Computed values

## low-density a-InGaZnO4 model with ρ = 5.53 g·cm⁻³, O atom (neighbours Ga at 1.84 Å (which has 3 O), Zn at 1.94 Å (4 O), Zn at 1.95 Å (4 O), Zn at 2.36 Å (5 O); 3.33 Å from the defect) at an O vacancy (charge 0; the missing O was bonded to 2 Ga and 3 Zn; nearest metals Zn at 1.7 Å, Ga at 1.7 Å, Ga at 2.3 Å, Zn at 2.4 Å and Zn at 2.5 Å), 1 eV broadening, energy scale calibrated to ZnO's measured peak
r²SCAN with a full core hole results
remark: not checked against measurements; a learned potential made the glass
cross section at the 1st of 2 maxima in the O K-edge NEXAFS spectrum: 1.14 Mb
O K-edge XANES peak height (absolute cross section, 2nd of 2 peaks): 0.79 Mb